zinc-blende ZnS was studied in HSE06@PBE, where its theoretical largest spacing between adjacent energy levels near the Fermi level equals 3.409 eV and its theoretical ε(lowest unoccupied) − ε(highest occupied) equals 3.409 eV. As measured, it has a band gap of 3.8 eV (cubic, single crystal).